HSE06 predicts that Sn4CuNi2 (#166) has a density of states within about 0.2 eV of the Fermi level of 0.265 states/eV per atom.

PBEsol gives a 2D sheet of zirconium trisulphide an electron affinity of 4.9 eV.

r2SCAN predicts that the (010) surface of Rb2LiVS4 (Fddd) (9.8 Å film) has an electron affinity of 4.3 eV.

HSEsol gives Li3NaB4C4 (#187) a volume of 8 Å³/atom.

optB86b-vdW gives the (0 1 0) surface plane of SnGe2SeTe2 (#8) (slab thickness = 8.4 Å) (remark: doubtful: the k-mesh, or the interpolation on it, may be too coarse) a calculated smallest direct gap of 0.336 eV.

PBEsol gives the (11-20) surface plane of ordered Sn0.25Ge0.75 (#160) (8.3-Å-thick slab passivated with hydrogen) a surface energy relative to the bulk and H2 molecules of 0.356 J/m².

SevenNet-0 (machine-learned potential) gives PdPtCo3 (#160) a bulk modulus of 169 GPa.

PBEsol predicts that LiK2BP2 (#12) has a density of 1.834 g/cm³, a mean distance to the nearest neighbour of 2.346 Å, a lattice constant a of 11.78 Å, a lattice constant b of 4.792 Å, a lattice constant c of 11.63 Å and a β of the conventional cell of 119.4 °.

r²SCAN+D3(BJ) predicts that the (10-10) surface plane of AlIrTh (#189) (slab thickness = 6.2 Å) has a density of states within about 0.2 eV of the Fermi level of 0.669 states/eV per atom.

r²SCAN+rVV10 gives Ni3Ru4Ir (#10) a density of states within about 0.4 eV of the Fermi level of 1.230 states/eV per atom.

r2SCAN predicts that Al2Ni2PtCo (#99) has a net moment of 0.3 μB/atom.

SevenNet-0 (machine-learned potential) gives the (10-11) surface of LaYO3 (P6/mmm) (8.1 Å film) a surface energy of 0.6 J/m2.

r2SCAN predicts that Ba3MnN3 (P63/m) has a volume of 22 Å³/atom.

PET-MAD-S 1.6 (machine-learned potential) predicts that S substituting for C in Hf3CP (Cmcm) (1 in 6) has a substitution energy of -0.2 eV.

mBEEF gives Al5NiTi (#8) a calculated band gap of 0.0 eV.

r²SCAN+SOC gives Ba4BiI5 (Immm) a hole mass (harmonic mean over directions) of 0.537 m_e.

GAM predicts that a neutral vacancy on the molybdenum sublattice (V_Mo) (next to 6 Mo and 2 Ti) in Mo8Ti (#139) (27 atoms per supercell) has a density of states within about 0.4 eV of the Fermi level of 0.707 states/eV per atom.

PET-OMat-S (machine-learned potential) predicts that antimony substituting for silicon (Sb_Si) in SiSTe (#2) (1-in-12 replacement) (remark: doubtful: it includes the strain energy of another functional's geometry) has a substitution energy of 1.6 eV.

mBEEF predicts that tellurium substituting for phosphorus (Te_P) in NiMgP (#194) (1-in-8 replacement) has a substitution energy of 0.8 eV.

HISS gives the (1 1 0) surface plane of ordered AlP0.5As0.5 (#122) (slab thickness = 9.8 Å) an electron affinity of 4.5 eV.

PBEsol gives Nb3TaSe3S3 (#6) a density of states within about 0.4 eV of the Fermi level of 0.443 states/eV per atom, a shear modulus (Hill average) of 51.70 GPa, a Young's modulus (Hill average) of 130.9 GPa, a highest zone-centre vibration of the computed cell of 404.6 cm⁻¹, an energy of mixing from Nb4Se3S3 and Ta4Se3S3 in the Pm structure of -3.103 meV/atom and a Poisson's ratio (Hill average) of 0.267.

PBEsol gives a neutral gold-on-indium antisite (Au_In) (next to 1 Ag and 8 Au) in In3AgAu6 (#11) (40 atoms per supercell) a mean outward shift of the defect site's first shell of neighbours of -0.030 Å and a largest shift of a host atom of 0.239 Å.

MACE-MPA-0 (machine-learned potential) gives CoS2Cl2 (C2/m) a volume of 22 Å³/atom.

HSE06 predicts that the (11-20) surface plane of TiSi2C3 (#156) (slab thickness = 4.7 Å) has a calculated band gap of 0.4 eV.